Simulation summary

Task: estimate the r2SCAN result for Sc3Cu2In in P4/mmm.
Answer: energy of formation -0.36 eV per atom

Task: estimate the r2SCAN result for Zr2Rh5Ga in Pbam.
Answer: interband ε2 (3 eV) 25 and interband ε2 (5 eV) 11

Task: estimate the r2SCAN result for YRh4CuSn2 in R-3m.
Answer: states at the Fermi level 0.34 per eV per atom

Task: estimate the r2SCAN result for Sc2TaCo5B2 in P4/mbm.
Answer: quadrupole coupling size (Ta) 1190 MHz, highest NQR line (Ta) 255 MHz, field gradient Vzz (B) -0.17 ×10²¹ V/m², field gradient's asymmetry (B) 0.37, quadrupole coupling size (B) 0.166 MHz and highest NQR line (B) 0.085 MHz

Task: estimate the r2SCAN result for Sr2Pt3AuSn4 in P-4m2.
Answer: nearest neighbours (Pt–Sn) 2.64 Å, nearest neighbours (Au–Sn) 2.72 Å and nearest neighbours (Sr–Pt) 3.52 Å

Task: estimate the r2SCAN result for TiRh4Al3 in P4/mmm.
Answer: shear modulus 73.4 GPa, Young's modulus 198 GPa, Poisson ratio 0.35, density 8.24 g/cm³, hydrostatic bulk modulus 213 GPa and universal anisotropy index 1.5

Q: What does r2SCAN give for MnRh7 in Fm-3m?
A: The largest spin moment within a sphere is 3.84 μB.

Task: estimate the r²SCAN+rVV10 result for C9H14AgN3O5 in P-1.
Answer: bulk over shear modulus 3.05, longitudinal sound speed 3.60 km/s, transverse sound speed 1.72 km/s, mean sound speed 1.93 km/s, Debye temperature 277 K and minimum lattice thermal conductivity 0.91 W/(m K)

Task: estimate the r2SCAN result for MnRhGe in P63/mmc.
Answer: electrons per atom (filled shells, Ge 4p) 3.0 and band centre from the Fermi level (filled shells, Ge 4p) -4.31 eV

Task: estimate the r2SCAN result for Zr2AsN in P6_3/mmc.
Answer: permittivity at 633 nm (ε1) 0.36 and permittivity at 633 nm (ε2) 19

Task: estimate the HSE06 result for Cs2NaNpCl6 in I4/m.
Answer: theoretical band gap 3.75 eV

Task: estimate the r²SCAN+rVV10 result for Y3Se2S2 in C2/m.
Answer: states at the Fermi level 0.25 per eV per atom

Q: What does r2SCAN give for CuHgCr4S8 in F-43m?
A: The theoretical band gap with spin-orbit coupling is 0.00 eV.

Q: What does HSE06 give for YFe3(BO3)4 in P3121?
A: The theoretical least direct gap is 3.77 eV.

Q: What does HSE06 give for Ba6UO8 in Fm-3m?
A: The theoretical band gap is 0.00 eV.

Task: estimate the r²SCAN+U result for Zn2GaV3O8 in R-3.
Answer: bulk modulus 191 GPa

Task: estimate the r2SCAN result for Ti2Ir6B in Fm-3m.
Answer: volume 13.7 Å³ per atom

Task: estimate the r2SCAN result for FePd3 in I4/mmm (remark: metallic, and in good metals electrons carry most of the heat).
Answer: bulk over shear modulus 3.00, longitudinal sound speed 4.96 km/s, transverse sound speed 2.38 km/s, mean sound speed 2.68 km/s, Debye temperature 328 K and minimum lattice thermal conductivity 0.92 W/(m K)

Q: What does r2SCAN give for Sr5Pb3ZnO12 in P-62m?
A: The volume is 15.2 Å³ per atom.

Task: estimate the r2SCAN result for AgAuZnAl in F-43m.
Answer: permittivity at 633 nm (ε1) -10 and permittivity at 633 nm (ε2) 26

Task: estimate the r²SCAN+U result for LaAcCuO4 in I4mm.
Answer: sizes of spin moments (with spin-orbit coupling, Cu) 0.60 μB

Task: estimate the r2SCAN result for PdGa2Al in Cmcm.
Answer: mean Bader basin volume (Pd) 22.9 Å³, mean Bader basin volume (Ga) 15.9 Å³ and mean Bader basin volume (Al) 10.4 Å³

Q: What does r²SCAN+rVV10 give for CrAsTe4 in P2/m?
A: The quadrupole coupling size (As) is 20.3 MHz and the highest NQR line (As) is 10.3 MHz.

Task: estimate the r2SCAN result for LaYMg2 in P4/mmm.
Answer: absorption of a small sphere in water (400 to 700 nm) 19 μm²/μm³ and absorption of a small sphere in water (700 to 1350 nm) 5.2 μm²/μm³

Q: What does r2SCAN give for NiCu3 in Fm-3m?
A: The reflectance (450 nm) is 60 %, the reflectance (550 nm) is 65 %, the reflectance (633 nm) is 66 % and the reflectance (650 nm) is 67 %.

Task: estimate the r2SCAN result for La3ZnIn2 in P4/mmm.
Answer: absorption of a small sphere in water (400 to 700 nm) 17 μm²/μm³ and absorption of a small sphere in water (700 to 1350 nm) 4.4 μm²/μm³

Q: What does r2SCAN give for Rh7Pt4Ga in P-1?
A: The mean Bader charge (Rh) is 0.02 e, the mean Bader charge (Pt) is -0.24 e and the mean Bader charge (Ga) is 0.78 e.

Q: What does r²SCAN+rVV10 give for Rb5PdPoO2 in P4/mmm?
A: The mean electron mass is 40.00 electron masses.

Q: What does r²SCAN+rVV10 give for NiZrSnS3 in Cmcm?
A: The field gradient Vzz (Ni) is -0.89 ×10²¹ V/m², the field gradient's asymmetry (Ni) is 0.26, the quadrupole coupling size (Ni) is 3.49 MHz, the highest NQR line (Ni) is 1.76 MHz, the field gradient Vzz (Zr) is -4.94 ×10²¹ V/m² and the field gradient's asymmetry (Zr) is 0.29.

Task: estimate the r2SCAN result for Pd2Pt4Cu in C2/m.
Answer: elastic constant (C44) 72.8 GPa, elastic constant (C55) 56.7 GPa, elastic constant (C66) 94.7 GPa, elastic constant (C15) -14.7 GPa, elastic constant (C25) 2.3 GPa and elastic constant (C35) 29.2 GPa

Q: What does r²SCAN+U+rVV10 give for C7H13FeNO9 in P-1?
A: The electron mass (at 11° from [110]) is 2.0 m_e, the electron mass (at 9° from c) is 6.7 m_e and the electron mass (at 10° from [1−10]) is 36 m_e.

Q: What does r²SCAN+rVV10 give for Y2ScZrSb2 in Immm?
A: The largest spin moment within a sphere is 0.91 μB.